Relaxed structures from a DFT study of interstitial Ni at the threading edge (a-type) dislocation in SiC (P63mc)

They can include metastable forms and reference structures, such as a clean host or a free molecule. Learned potentials proposed many of the starting structures, and made any amorphous part.

The defect in the dipole's cell (C240NiSi240, charge +1, net moment 1 μB), relaxed in r2SCAN:
481
Lattice="13.9724 -16.1839 0.0157 16.7774 16.1839 -0.0009 0 0 10.0766" pbc="T T T"
Si 16.605 -11.304 0.014
Si 19.752 -5.746 0.015
Si 3.011 -3.266 0.008
Si 8.907 -3.334 0.01
Si 11.854 -3.203 0.009
Si 24.578 -3.06 0.015
Si 21.329 -2.923 0.011
Si 9.952 -0.527 0.009
Si 12.964 -0.451 0.006
Si 16.015 -0.39 0.007
Si 26.499 -0.411 0.018
Si 29.594 -0.442 0.015
Si 23.339 -0.306 0.036
Si 19.124 -0.242 0.009
Si 4.043 2.111 0.012
Si 7.647 2.096 0.025
Si 10.849 2.239 0.005
Si 25.452 2.306 0.011
Si 28.48 2.251 0.012
Si 9.008 4.911 0.003
Si 21.182 5.207 0.007
Si 16.812 13.047 0.003
Si 13.747 13.076 0.001
Si 4.812 -0.769 0.078
Si 7.12 -0.804 0.113
C 19.676 2.653 1.832
C 14.833 -13.966 1.903
C 10.413 -11.26 1.893
C 13.485 -11.278 1.902
C 16.621 -11.311 1.911
C 8.992 -8.6 1.886
C 12.032 -8.611 1.895
C 15.114 -8.589 1.904
C 18.232 -8.565 1.91
C 21.332 -8.542 1.913
C 7.485 -6.01 1.877
C 10.504 -5.969 1.889
C 13.532 -5.907 1.898
C 16.622 -5.841 1.903
C 22.905 -5.768 1.909
C 19.762 -5.73 1.917
C 5.962 -3.469 1.851
C 8.915 -3.372 1.885
C 3.026 -3.259 1.889
C 11.859 -3.229 1.898
C 14.895 -3.165 1.9
C 24.619 -3.089 1.91
C 18.036 -3.044 1.909
C 21.41 -2.98 1.911
C 7.314 -0.767 1.935
C 4.685 -0.675 1.929
C 1.838 -0.491 1.877
C 10.046 -0.55 1.888
C 12.985 -0.46 1.892
C 16.006 -0.389 1.896
C 26.533 -0.42 1.904
C 29.59 -0.445 1.901
C 23.44 -0.346 1.916
C 18.987 -0.092 1.907
C 4.095 2.103 1.899
C 7.499 2.056 1.906
C 10.776 2.209 1.896
C 28.496 2.246 1.898
C 13.88 2.296 1.884
C 25.462 2.292 1.894
C 16.824 2.426 1.855
C 22.576 2.485 1.862
C 5.815 4.816 1.897
C 8.976 4.883 1.904
C 12.103 4.971 1.892
C 15.151 5.046 1.88
C 24.179 5.021 1.882
C 18.142 5.135 1.872
C 21.179 5.148 1.875
C 10.471 7.668 1.895
C 13.561 7.7 1.888
C 16.606 7.729 1.882
C 19.649 7.7 1.878
C 22.723 7.652 1.877
C 21.202 10.22 1.875
C 18.178 10.336 1.884
C 12.057 10.383 1.891
C 15.137 10.381 1.887
C 16.819 13.034 1.889
C 13.765 13.061 1.891
C 20.436 -0.031 2.336
Si 21.053 1.679 2.383
Si 13.199 -14.861 2.53
Si 11.909 -12.166 2.529
Si 15.01 -12.184 2.527
Si 10.493 -9.497 2.527
Si 13.561 -9.497 2.529
Si 16.667 -9.493 2.53
Si 19.787 -9.51 2.529
Si 8.999 -6.863 2.524
Si 5.949 -6.814 2.522
Si 12.029 -6.842 2.527
Si 15.095 -6.786 2.529
Si 18.215 -6.714 2.531
Si 21.328 -6.684 2.534
Si 7.458 -4.294 2.516
Si 4.453 -4.244 2.516
Si 10.427 -4.218 2.523
Si 13.416 -4.121 2.526
Si 16.517 -4.032 2.53
Si 22.975 -3.952 2.538
Si 26.143 -4.012 2.536
Si 19.737 -3.859 2.546
Si 5.987 -1.766 2.512
Si 8.74 -1.629 2.522
Si 3.196 -1.498 2.536
Si 11.581 -1.443 2.522
Si 14.573 -1.377 2.518
Si 17.665 -1.259 2.525
Si 24.917 -1.309 2.532
Si 28.006 -1.348 2.534
Si 5.693 0.99 2.476
Si 9.282 1.168 2.507
Si 2.361 1.258 2.509
Si 12.44 1.315 2.514
Si 26.906 1.349 2.529
Si 15.469 1.391 2.511
Si 23.898 1.419 2.523
Si 18.347 1.611 2.483
Si 4.203 3.918 2.505
Si 7.417 3.894 2.503
Si 10.592 4.014 2.512
Si 13.68 4.09 2.513
Si 25.633 4.064 2.524
Si 16.688 4.184 2.508
Si 22.641 4.223 2.518
Si 19.667 4.329 2.51
Si 8.929 6.72 2.519
Si 12.035 6.775 2.518
Si 15.097 6.818 2.516
Si 24.226 6.76 2.522
Si 18.122 6.862 2.517
Si 21.181 6.862 2.521
Si 19.666 9.425 2.521
Si 10.484 9.487 2.519
Si 13.588 9.485 2.519
Si 16.639 9.48 2.52
Si 15.26 12.15 2.521
Si 18.271 12.085 2.523
Si 17.065 14.808 2.518
Si 21.802 -1.226 2.585
C 5.962 -1.857 4.329
C 13.236 -14.865 4.43
C 11.926 -12.174 4.424
C 15.026 -12.187 4.427
C 10.497 -9.509 4.418
C 13.568 -9.503 4.425
C 16.673 -9.494 4.432
C 19.791 -9.52 4.438
C 8.998 -6.88 4.408
C 12.028 -6.855 4.418
C 5.944 -6.827 4.402
C 15.092 -6.792 4.428
C 18.217 -6.715 4.438
C 21.328 -6.685 4.442
C 4.446 -4.274 4.388
C 7.458 -4.326 4.393
C 10.421 -4.246 4.407
C 13.396 -4.136 4.421
C 16.5 -4.038 4.434
C 26.162 -4.017 4.437
C 8.763 -1.704 4.402
C 3.237 -1.52 4.41
C 11.538 -1.47 4.416
C 14.522 -1.399 4.414
C 28.053 -1.357 4.429
C 17.627 -1.284 4.41
C 24.969 -1.312 4.427
Ni 21.039 0.599 4.411
C 5.645 1.063 4.419
C 9.265 1.172 4.424
C 2.397 1.262 4.42
C 12.402 1.304 4.419
C 26.925 1.343 4.424
C 15.454 1.374 4.411
C 23.869 1.415 4.412
C 18.389 1.578 4.386
C 4.207 3.927 4.415
C 7.41 3.867 4.418
C 10.582 4.004 4.416
C 13.67 4.072 4.414
C 25.64 4.052 4.419
C 16.689 4.156 4.406
C 22.627 4.186 4.399
C 19.693 4.264 4.388
C 8.923 6.708 4.422
C 24.22 6.742 4.408
C 12.032 6.766 4.418
C 15.099 6.801 4.411
C 18.13 6.831 4.401
C 21.176 6.85 4.398
C 19.663 9.41 4.399
C 10.483 9.486 4.425
C 13.596 9.475 4.416
C 16.649 9.465 4.407
C 15.284 12.139 4.413
C 18.288 12.074 4.402
C 17.114 14.793 4.414
C 22.971 -3.928 4.453
C 19.734 -3.828 4.452
C 21.868 -1.176 4.472
Si 10.428 -11.267 5.049
Si 13.501 -11.285 5.048
Si 16.629 -11.315 5.044
Si 8.992 -8.612 5.046
Si 12.036 -8.62 5.047
Si 15.115 -8.596 5.047
Si 18.234 -8.576 5.049
Si 7.48 -6.028 5.044
Si 10.497 -5.987 5.046
Si 13.52 -5.919 5.046
Si 16.612 -5.852 5.05
Si 5.957 -3.516 5.047
Si 3.05 -3.275 5.036
Si 11.826 -3.247 5.044
Si 14.857 -3.179 5.045
Si 4.796 -0.694 5.004
Si 12.909 -0.474 5.048
Si 15.911 -0.393 5.044
Si 7.493 2.015 5.042
Si 4.098 2.116 5.026
Si 10.754 2.205 5.04
Si 13.855 2.284 5.042
Si 19.812 2.55 5.047
Si 5.816 4.804 5.034
Si 8.968 4.862 5.03
Si 12.092 4.961 5.035
Si 15.147 5.03 5.037
Si 24.181 5.006 5.047
Si 18.157 5.097 5.038
Si 21.174 5.141 5.036
Si 22.718 7.644 5.043
Si 10.469 7.659 5.036
Si 13.564 7.691 5.037
Si 16.615 7.712 5.037
Si 19.648 7.693 5.039
Si 21.199 10.207 5.041
Si 18.187 10.329 5.037
Si 12.07 10.378 5.04
Si 15.153 10.371 5.039
Si 16.852 13.026 5.039
Si 13.801 13.055 5.039
Si 14.863 -13.97 5.051
Si 21.332 -8.553 5.051
Si 22.906 -5.763 5.057
Si 19.762 -5.74 5.052
Si 8.902 -3.425 5.05
Si 18.005 -3.063 5.053
Si 24.648 -3.086 5.057
Si 21.414 -2.93 5.083
Si 7.279 -1.028 5.101
Si 9.968 -0.566 5.065
Si 1.913 -0.5 5.06
Si 29.652 -0.453 5.058
Si 23.514 -0.354 5.065
Si 26.593 -0.427 5.055
Si 18.848 -0.094 5.069
Si 28.526 2.239 5.052
Si 25.475 2.293 5.056
Si 16.835 2.41 5.053
Si 22.505 2.467 5.072
C 14.855 -13.968 6.945
C 10.426 -11.253 6.934
C 13.494 -11.274 6.938
C 16.621 -11.308 6.94
C 8.999 -8.583 6.925
C 12.034 -8.602 6.933
C 15.112 -8.588 6.94
C 18.232 -8.578 6.948
C 21.332 -8.55 6.95
C 7.485 -5.997 6.917
C 10.494 -5.951 6.927
C 13.521 -5.901 6.936
C 16.615 -5.849 6.946
C 5.955 -3.496 6.908
C 8.874 -3.352 6.916
C 3.042 -3.275 6.906
C 11.818 -3.223 6.928
C 14.864 -3.167 6.936
C 18.007 -3.069 6.949
C 5.136 -0.78 6.877
C 6.776 -0.807 6.89
C 9.81 -0.552 6.942
C 2.035 -0.506 6.942
C 12.874 -0.47 6.934
C 29.676 -0.451 6.945
C 15.911 -0.413 6.927
C 26.596 -0.422 6.944
C 18.919 -0.3 6.918
C 23.558 -0.342 6.936
C 4.101 2.116 6.929
C 7.584 2.089 6.939
C 10.798 2.226 6.935
C 28.526 2.243 6.939
C 13.882 2.29 6.93
C 25.496 2.294 6.936
C 16.874 2.364 6.927
C 22.609 2.545 6.915
C 19.754 2.586 6.901
C 5.827 4.796 6.935
C 8.994 4.898 6.926
C 12.111 4.983 6.927
C 15.167 5.034 6.923
C 18.162 5.123 6.911
C 24.194 5.051 6.922
C 21.179 5.181 6.902
C 10.47 7.68 6.932
C 13.568 7.704 6.927
C 16.615 7.729 6.919
C 19.646 7.717 6.913
C 22.722 7.675 6.916
C 21.197 10.228 6.913
C 18.182 10.343 6.917
C 12.055 10.395 6.933
C 15.147 10.386 6.925
C 16.847 13.036 6.922
C 13.779 13.065 6.927
C 19.753 -5.743 6.951
C 22.881 -5.737 6.957
C 24.599 -3.067 6.953
C 21.311 -2.874 6.977
Si 4.582 -2.488 7.548
Si 20.108 0.898 7.549
Si 18.25 3.398 7.549
Si 13.346 -13.051 7.571
Si 16.514 -13.111 7.573
Si 11.982 -10.373 7.568
Si 15.075 -10.392 7.568
Si 18.224 -10.433 7.57
Si 8.956 -10.315 7.567
Si 7.488 -7.709 7.565
Si 10.518 -7.706 7.566
Si 13.563 -7.693 7.567
Si 16.659 -7.673 7.569
Si 19.775 -7.615 7.571
Si 22.876 -7.592 7.574
Si 5.958 -5.178 7.565
Si 8.964 -5.096 7.569
Si 11.967 -5.008 7.565
Si 15.023 -4.968 7.566
Si 18.135 -4.889 7.568
Si 24.49 -4.869 7.573
Si 21.31 -4.782 7.578
Si 7.346 -2.546 7.571
Si 10.249 -2.333 7.566
Si 13.258 -2.26 7.563
Si 16.332 -2.202 7.564
Si 26.256 -2.196 7.573
Si 19.511 -2.069 7.568
Si 23.077 -2.09 7.582
Si 3.757 0.342 7.569
Si 8.092 0.337 7.588
Si 0.558 0.446 7.563
Si 11.235 0.449 7.57
Si 14.293 0.51 7.566
Si 25.157 0.529 7.582
Si 28.206 0.475 7.575
Si 17.289 0.595 7.569
Si 22.328 0.835 7.551
Si 5.835 2.926 7.572
Si 9.124 3.09 7.56
Si 12.278 3.191 7.559
Si 27.06 3.168 7.57
Si 15.318 3.261 7.559
Si 24.121 3.326 7.565
Si 21.19 3.497 7.568
Si 7.386 5.771 7.556
Si 10.519 5.859 7.556
Si 13.612 5.919 7.556
Si 16.64 5.981 7.555
Si 19.656 6.007 7.559
Si 22.712 5.966 7.564
Si 21.188 8.52 7.561
Si 12.02 8.596 7.557
Si 15.096 8.617 7.557
Si 18.141 8.602 7.557
Si 19.729 11.166 7.558
Si 13.634 11.286 7.557
Si 16.703 11.268 7.557
Si 18.424 13.906 7.557
Si 15.381 13.96 7.557
C 8.943 -10.312 9.449
C 7.49 -7.695 9.443
C 5.962 -5.148 9.436
C 4.525 -2.474 9.431
C 7.404 -2.505 9.435
C 3.567 0.37 9.438
C 8.292 0.376 9.444
C 20.397 0.905 9.436
C 22.029 0.85 9.438
C 15.356 3.278 9.44
C 24.086 3.323 9.437
C 18.28 3.404 9.412
C 21.194 3.539 9.423
C 16.65 5.987 9.439
C 19.659 6.02 9.436
C 22.716 5.98 9.438
C 21.193 8.529 9.441
C 15.093 8.624 9.449
C 18.136 8.608 9.444
C 19.715 11.171 9.447
C 18.374 13.917 9.448
C 14.431 -15.726 9.463
C 16.483 -13.101 9.476
C 13.307 -13.042 9.466
C 11.966 -10.365 9.461
C 15.063 -10.384 9.47
C 18.223 -10.433 9.477
C 10.518 -7.698 9.454
C 13.564 -7.682 9.464
C 16.663 -7.664 9.471
C 19.774 -7.603 9.478
C 22.876 -7.587 9.477
C 8.981 -5.079 9.45
C 11.984 -4.991 9.46
C 15.042 -4.953 9.464
C 18.15 -4.872 9.473
C 24.475 -4.862 9.473
C 21.312 -4.78 9.481
C 10.302 -2.308 9.454
C 13.313 -2.242 9.46
C 16.386 -2.182 9.466
C 26.206 -2.188 9.473
C 23.024 -2.092 9.483
C 19.572 -2.049 9.494
C 11.349 0.472 9.452
C 14.394 0.529 9.456
C 25.022 0.545 9.473
C 28.12 0.485 9.466
C 17.434 0.614 9.45
C 5.839 2.886 9.47
C 9.158 3.107 9.468
C 12.32 3.207 9.456
C 27.019 3.178 9.458
C 7.387 5.774 9.464
C 10.531 5.87 9.46
C 13.625 5.93 9.45
C 12.018 8.604 9.455
C 13.615 11.295 9.453
C 16.686 11.277 9.45
C 15.331 13.968 9.452
Si 19.794 2.593 10.044
Si 14.806 -13.963 10.09
Si 13.475 -11.267 10.088
Si 10.409 -11.243 10.085
Si 8.993 -8.573 10.083
Si 12.03 -8.593 10.085
Si 15.108 -8.581 10.087
Si 18.23 -8.574 10.088
Si 21.332 -8.545 10.09
Si 7.485 -5.974 10.082
Si 10.503 -5.942 10.084
Si 13.531 -5.889 10.084
Si 16.623 -5.838 10.084
Si 22.886 -5.745 10.088
Si 5.957 -3.431 10.066
Si 14.899 -3.15 10.083
Si 18.038 -3.052 10.086
Si 1.905 -0.495 10.071
Si 13.93 2.308 10.074
Si 16.916 2.393 10.056
Si 22.558 2.532 10.054
Si 5.826 4.794 10.074
Si 12.128 4.995 10.076
Si 15.18 5.052 10.071
Si 18.175 5.136 10.071
Si 24.179 5.055 10.081
Si 10.476 7.686 10.075
Si 13.569 7.715 10.074
Si 16.615 7.739 10.075
Si 19.649 7.734 10.079
Si 22.727 7.689 10.08
Si 18.172 10.35 10.079
Si 21.202 10.25 10.079
Si 12.048 10.403 10.075
Si 15.135 10.396 10.076

The defect in the dipole's cell (C240NiSi240), relaxed in r2SCAN:
481
Lattice="13.9724 -16.1839 0.0157 16.7774 16.1839 -0.0009 0 0 10.0766" pbc="T T T"
Si 13.485 -11.264 0.013
Si 10.42 -11.238 0.017
Si 8.996 -8.575 0.014
Si 12.035 -8.59 0.011
Si 7.484 -5.978 0.011
Si 10.502 -5.94 0.01
Si 3.008 -3.274 0.01
Si 8.902 -3.332 0.012
Si 11.851 -3.2 0.008
Si 9.947 -0.524 0.007
Si 26.503 -0.405 0.021
Si 29.595 -0.441 0.016
Si 19.13 -0.255 0.029
Si 23.339 -0.303 0.038
Si 4.051 2.109 0.012
Si 7.651 2.099 0.022
Si 25.465 2.314 0.023
Si 28.492 2.256 0.016
Si 22.558 2.52 0.029
Si 19.814 2.569 0.021
Si 24.186 5.049 0.021
Si 18.183 5.119 0.011
Si 21.187 5.187 0.026
Si 16.619 7.729 0.005
Si 19.652 7.72 0.012
Si 22.728 7.678 0.014
Si 21.201 10.241 0.008
Si 18.172 10.341 0.006
Si 16.81 13.043 0.004
Si 4.805 -0.775 0.08
Si 7.111 -0.803 0.114
C 14.847 -13.967 1.903
C 10.428 -11.253 1.899
C 13.497 -11.276 1.902
C 16.63 -11.313 1.908
C 8.995 -8.601 1.893
C 12.038 -8.607 1.897
C 15.117 -8.59 1.9
C 18.233 -8.568 1.901
C 21.332 -8.54 1.902
C 7.483 -6.013 1.883
C 10.501 -5.965 1.891
C 13.529 -5.906 1.895
C 16.616 -5.847 1.894
C 22.902 -5.768 1.894
C 19.756 -5.736 1.895
C 5.957 -3.476 1.854
C 8.905 -3.365 1.888
C 3.022 -3.269 1.892
C 11.85 -3.226 1.896
C 14.885 -3.166 1.895
C 18.017 -3.058 1.894
C 24.62 -3.088 1.899
C 21.408 -3.005 1.887
C 7.293 -0.759 1.94
C 4.675 -0.685 1.929
C 1.836 -0.495 1.878
C 10.032 -0.545 1.886
C 12.97 -0.457 1.888
C 15.982 -0.392 1.888
C 23.44 -0.358 1.931
C 26.537 -0.416 1.908
C 29.592 -0.445 1.902
C 18.964 -0.131 1.926
C 4.11 2.095 1.898
C 7.509 2.058 1.904
C 10.776 2.214 1.892
C 28.516 2.25 1.9
C 13.875 2.298 1.882
C 25.487 2.3 1.898
C 16.822 2.417 1.862
C 22.556 2.446 1.902
C 19.71 2.598 1.884
C 5.821 4.816 1.891
C 8.978 4.888 1.898
C 12.102 4.975 1.89
C 15.153 5.042 1.884
C 24.186 5.014 1.896
C 18.151 5.116 1.886
C 21.182 5.128 1.896
C 22.724 7.643 1.889
C 10.47 7.672 1.888
C 13.562 7.7 1.887
C 16.61 7.72 1.888
C 19.652 7.688 1.888
C 21.2 10.212 1.881
C 18.177 10.327 1.888
C 12.057 10.385 1.885
C 15.138 10.377 1.887
C 16.818 13.029 1.89
C 13.765 13.061 1.889
Si 13.212 -14.861 2.532
Si 11.921 -12.162 2.533
Si 15.02 -12.185 2.526
Si 10.5 -9.493 2.532
Si 13.565 -9.495 2.529
Si 16.67 -9.495 2.525
Si 19.789 -9.509 2.521
Si 8.998 -6.864 2.529
Si 5.947 -6.825 2.53
Si 12.028 -6.839 2.528
Si 15.092 -6.788 2.524
Si 18.209 -6.719 2.519
Si 21.325 -6.681 2.52
Si 4.449 -4.254 2.52
Si 7.454 -4.298 2.52
Si 10.419 -4.214 2.525
Si 13.409 -4.119 2.524
Si 16.504 -4.04 2.522
Si 22.976 -3.952 2.52
Si 26.14 -4.009 2.53
Si 19.71 -3.873 2.525
Si 5.975 -1.777 2.514
Si 8.726 -1.62 2.524
Si 3.19 -1.508 2.537
Si 11.57 -1.439 2.521
Si 14.557 -1.376 2.517
Si 17.623 -1.273 2.519
Si 21.788 -1.255 2.519
Si 24.918 -1.308 2.536
Si 28.005 -1.347 2.535
C 20.36 -0.121 2.475
Si 5.72 0.969 2.471
Si 9.287 1.177 2.505
Si 2.373 1.253 2.508
Si 12.437 1.319 2.513
Si 15.463 1.391 2.515
Si 26.926 1.357 2.538
Si 18.342 1.597 2.511
Si 4.212 3.912 2.501
Si 7.423 3.895 2.499
Si 10.594 4.019 2.509
Si 13.681 4.09 2.514
Si 25.649 4.071 2.536
Si 16.691 4.173 2.518
Si 22.647 4.197 2.543
Si 19.673 4.289 2.537
Si 8.929 6.724 2.511
Si 12.036 6.778 2.514
Si 15.099 6.813 2.52
Si 18.126 6.843 2.528
Si 21.183 6.84 2.536
Si 24.229 6.753 2.534
Si 19.665 9.411 2.528
Si 10.481 9.492 2.509
Si 13.587 9.485 2.517
Si 16.639 9.471 2.523
Si 15.257 12.147 2.52
Si 18.267 12.076 2.525
Si 17.063 14.804 2.519
Si 23.924 1.444 2.553
Si 21.059 1.639 2.645
C 5.955 -1.866 4.331
C 13.266 -14.865 4.431
C 11.947 -12.167 4.428
C 15.039 -12.188 4.427
C 10.512 -9.495 4.423
C 13.574 -9.501 4.425
C 16.676 -9.498 4.427
C 19.792 -9.519 4.43
C 9.001 -6.873 4.412
C 5.943 -6.833 4.41
C 12.028 -6.849 4.419
C 15.087 -6.796 4.424
C 18.207 -6.725 4.426
C 21.321 -6.677 4.427
C 4.441 -4.283 4.393
C 7.453 -4.328 4.396
C 10.414 -4.239 4.408
C 13.384 -4.135 4.418
C 16.476 -4.05 4.425
C 26.146 -4.002 4.432
C 19.683 -3.864 4.426
C 22.938 -3.881 4.429
C 8.751 -1.697 4.404
C 3.232 -1.53 4.411
C 11.525 -1.466 4.415
C 14.501 -1.399 4.412
C 28.052 -1.355 4.43
C 17.567 -1.296 4.399
C 24.949 -1.285 4.427
C 5.662 1.053 4.417
C 9.262 1.177 4.422
C 2.412 1.257 4.419
C 12.387 1.308 4.417
C 15.419 1.371 4.414
C 26.989 1.353 4.431
C 18.338 1.545 4.405
C 24.033 1.494 4.432
C 4.216 3.922 4.411
C 7.414 3.87 4.413
C 10.58 4.009 4.413
C 13.663 4.074 4.414
C 16.683 4.145 4.415
C 25.681 4.082 4.43
C 19.682 4.25 4.416
C 22.672 4.217 4.421
C 8.922 6.714 4.414
C 12.027 6.774 4.414
C 15.095 6.8 4.414
C 18.126 6.824 4.413
C 21.178 6.834 4.413
C 24.238 6.758 4.419
C 19.661 9.399 4.406
C 10.471 9.504 4.415
C 13.589 9.481 4.414
C 16.645 9.461 4.411
C 15.277 12.138 4.413
C 18.283 12.066 4.405
C 17.113 14.788 4.415
Ni 21.21 -0.462 4.493
C 21.196 1.58 4.493
Si 13.514 -11.282 5.049
Si 16.637 -11.318 5.041
Si 12.043 -8.612 5.049
Si 15.117 -8.597 5.044
Si 18.232 -8.577 5.041
Si 21.332 -8.546 5.04
Si 7.478 -6.032 5.048
Si 10.496 -5.98 5.047
Si 13.517 -5.916 5.044
Si 16.603 -5.856 5.041
Si 19.745 -5.744 5.033
Si 22.889 -5.733 5.04
Si 3.045 -3.284 5.039
Si 11.819 -3.242 5.043
Si 14.844 -3.176 5.039
Si 17.972 -3.062 5.037
Si 24.627 -3.053 5.047
Si 21.309 -2.879 4.993
Si 4.789 -0.704 5.005
Si 12.902 -0.472 5.044
Si 15.908 -0.401 5.033
Si 18.904 -0.157 4.983
Si 23.524 -0.217 5.038
Si 7.5 2.016 5.038
Si 4.11 2.109 5.023
Si 10.753 2.209 5.037
Si 13.846 2.281 5.04
Si 5.821 4.805 5.028
Si 8.97 4.867 5.024
Si 12.092 4.965 5.032
Si 15.149 5.024 5.04
Si 18.158 5.084 5.05
Si 10.465 7.672 5.029
Si 13.563 7.693 5.036
Si 16.614 7.705 5.043
Si 19.65 7.678 5.048
Si 21.196 10.197 5.047
Si 18.185 10.319 5.041
Si 12.062 10.391 5.033
Si 15.15 10.37 5.039
Si 16.848 13.021 5.04
Si 13.793 13.06 5.036
Si 14.881 -13.972 5.051
Si 10.451 -11.251 5.055
Si 9.001 -8.603 5.052
Si 5.951 -3.523 5.05
Si 8.893 -3.421 5.051
Si 7.265 -1.02 5.099
Si 9.96 -0.562 5.064
Si 1.913 -0.505 5.06
Si 29.654 -0.452 5.058
Si 26.593 -0.412 5.054
Si 28.561 2.243 5.056
Si 25.557 2.322 5.066
Si 16.826 2.38 5.052
Si 19.749 2.514 5.064
Si 22.637 2.486 5.077
Si 24.206 5.024 5.058
Si 21.182 5.111 5.051
Si 22.719 7.634 5.051
C 14.869 -13.967 6.945
C 13.507 -11.27 6.939
C 16.63 -11.308 6.937
C 10.445 -11.243 6.942
C 9.007 -8.579 6.932
C 12.042 -8.595 6.936
C 15.117 -8.587 6.937
C 18.234 -8.576 6.94
C 21.333 -8.544 6.939
C 7.484 -6 6.923
C 10.494 -5.947 6.929
C 13.52 -5.898 6.934
C 16.612 -5.849 6.938
C 19.747 -5.737 6.933
C 22.877 -5.722 6.939
C 5.952 -3.5 6.911
C 8.869 -3.35 6.917
C 3.039 -3.281 6.909
C 11.814 -3.219 6.927
C 14.858 -3.166 6.93
C 17.998 -3.069 6.936
C 24.594 -3.055 6.943
C 21.296 -2.823 6.926
C 5.131 -0.785 6.878
C 6.771 -0.809 6.892
C 2.036 -0.51 6.942
C 9.805 -0.548 6.941
C 12.87 -0.466 6.931
C 29.68 -0.45 6.945
C 15.91 -0.413 6.921
C 26.602 -0.414 6.944
C 18.932 -0.305 6.89
C 23.57 -0.316 6.934
C 4.11 2.114 6.927
C 7.586 2.09 6.935
C 10.796 2.23 6.932
C 13.877 2.293 6.929
C 28.548 2.25 6.945
C 16.87 2.36 6.937
C 19.749 2.573 6.926
C 22.644 2.552 6.936
C 5.832 4.798 6.93
C 8.995 4.903 6.92
C 12.11 4.987 6.924
C 15.166 5.032 6.927
C 18.162 5.111 6.928
C 24.211 5.055 6.938
C 21.185 5.169 6.919
C 10.468 7.689 6.924
C 13.566 7.707 6.926
C 16.614 7.724 6.925
C 19.647 7.706 6.923
C 22.725 7.668 6.927
C 21.196 10.221 6.919
C 18.181 10.336 6.921
C 12.051 10.402 6.927
C 15.145 10.385 6.926
C 16.845 13.032 6.923
C 13.776 13.068 6.925
C 25.531 2.312 6.954
Si 21.306 -4.765 7.542
Si 4.578 -2.494 7.55
Si 19.499 -2.049 7.548
Si 7.389 5.776 7.549
Si 16.523 -13.111 7.571
Si 13.36 -13.048 7.573
Si 11.993 -10.367 7.572
Si 15.084 -10.39 7.567
Si 18.229 -10.431 7.565
Si 8.967 -10.313 7.577
Si 7.489 -7.714 7.571
Si 10.522 -7.703 7.57
Si 13.567 -7.689 7.566
Si 16.661 -7.67 7.562
Si 19.775 -7.61 7.559
Si 22.875 -7.582 7.561
Si 5.956 -5.184 7.569
Si 8.962 -5.096 7.571
Si 11.967 -5.004 7.564
Si 15.021 -4.964 7.56
Si 18.129 -4.883 7.554
Si 24.487 -4.855 7.561
Si 7.34 -2.546 7.573
Si 10.245 -2.33 7.565
Si 13.255 -2.256 7.559
Si 16.327 -2.197 7.555
Si 26.254 -2.186 7.568
Si 23.075 -2.06 7.555
Si 3.756 0.34 7.569
Si 8.088 0.337 7.587
Si 0.561 0.446 7.563
Si 11.234 0.453 7.567
Si 14.297 0.513 7.56
Si 25.168 0.547 7.585
Si 28.212 0.482 7.576
Si 17.306 0.589 7.555
Si 20.117 0.886 7.562
Si 22.336 0.852 7.571
Si 5.841 2.927 7.568
Si 9.127 3.093 7.555
Si 12.28 3.194 7.557
Si 27.081 3.178 7.582
Si 15.322 3.255 7.562
Si 24.138 3.328 7.593
Si 18.257 3.381 7.574
Si 21.2 3.476 7.577
Si 10.521 5.865 7.55
Si 13.616 5.919 7.556
Si 16.645 5.971 7.564
Si 19.661 5.991 7.572
Si 22.717 5.955 7.576
Si 21.189 8.509 7.568
Si 12.02 8.602 7.552
Si 15.098 8.614 7.559
Si 18.143 8.592 7.563
Si 19.727 11.158 7.562
Si 13.633 11.289 7.555
Si 16.703 11.263 7.559
Si 18.422 13.901 7.558
Si 15.379 13.961 7.556
C 5.961 -5.153 9.44
C 4.521 -2.479 9.432
C 7.398 -2.504 9.439
C 3.566 0.368 9.437
C 8.285 0.376 9.443
C 11.344 0.475 9.449
C 15.36 3.276 9.443
C 18.295 3.388 9.441
C 21.2 3.522 9.443
C 16.656 5.979 9.449
C 21.195 8.521 9.449
C 18.373 13.913 9.45
C 14.435 -15.725 9.463
C 16.494 -13.101 9.474
C 13.321 -13.038 9.468
C 11.978 -10.36 9.464
C 15.073 -10.382 9.468
C 18.229 -10.432 9.471
C 8.952 -10.312 9.46
C 7.492 -7.699 9.451
C 10.522 -7.696 9.458
C 13.569 -7.679 9.463
C 16.665 -7.664 9.464
C 19.775 -7.601 9.465
C 22.876 -7.581 9.464
C 8.979 -5.078 9.454
C 11.983 -4.988 9.459
C 15.04 -4.951 9.459
C 18.144 -4.875 9.459
C 24.475 -4.858 9.462
C 21.309 -4.774 9.452
C 10.297 -2.305 9.454
C 13.307 -2.239 9.457
C 16.38 -2.184 9.458
C 26.207 -2.184 9.468
C 19.566 -2.06 9.484
C 23.02 -2.088 9.466
C 14.389 0.531 9.451
C 28.126 0.49 9.468
C 17.441 0.605 9.452
C 25.031 0.551 9.482
C 22.034 0.847 9.459
C 20.405 0.886 9.459
C 5.845 2.887 9.466
C 9.159 3.11 9.463
C 12.319 3.211 9.454
C 27.037 3.186 9.466
C 24.092 3.32 9.465
C 7.39 5.778 9.456
C 10.532 5.875 9.454
C 13.628 5.931 9.45
C 19.664 6.009 9.45
C 22.72 5.971 9.453
C 12.019 8.607 9.451
C 15.096 8.621 9.451
C 18.14 8.6 9.451
C 19.714 11.164 9.451
C 13.616 11.295 9.451
C 16.687 11.273 9.453
C 15.332 13.968 9.451
Si 14.816 -13.962 10.09
Si 16.612 -11.304 10.087
Si 15.112 -8.58 10.083
Si 18.232 -8.573 10.079
Si 21.333 -8.54 10.08
Si 13.531 -5.886 10.082
Si 16.621 -5.838 10.076
Si 19.748 -5.744 10.071
Si 22.884 -5.737 10.07
Si 5.953 -3.436 10.069
Si 14.895 -3.148 10.078
Si 18.031 -3.054 10.074
Si 24.575 -3.053 10.08
Si 21.321 -2.92 10.06
Si 1.904 -0.498 10.072
Si 12.961 -0.447 10.079
Si 16.013 -0.389 10.078
Si 10.851 2.242 10.077
Si 13.932 2.309 10.073
Si 16.924 2.385 10.067
Si 5.831 4.796 10.068
Si 9.011 4.915 10.074
Si 12.13 4.997 10.073
Si 15.184 5.047 10.075
Si 10.477 7.691 10.068
Si 13.571 7.715 10.074
Si 12.047 10.406 10.069
Si 15.135 10.392 10.077
Si 13.746 13.078 10.075
